r2SCAN predicts that the (001) face of monoclinic YO(OH) has an ionization potential of 4.9 eV.

Boltzmann equation in r2SCAN+U gives Gd3CuO6 (P-1) (temperature: 300, grain: 50) a mean width of the phonons, as a share of their frequency, at 300 K by the Boltzmann equation in r2SCAN+U of 2.57 % and a share of the lattice thermal conductivity that is tunnelling between modes at 300 K by the Boltzmann equation in r2SCAN+U of 12.60 %.

r2SCAN, at 300 K with vibrations predicts that chalcopyrite-type ZnSnP2 has a volume at 300 K with vibrations by r2SCAN of 22.77 Å³ per atom.

r2SCAN+rVV10, for one domain at 0 K predicts that NaErTi2O6 (#26) has a size of the longitudinal piezoelectric coefficient d along c of 11.8 pC/N.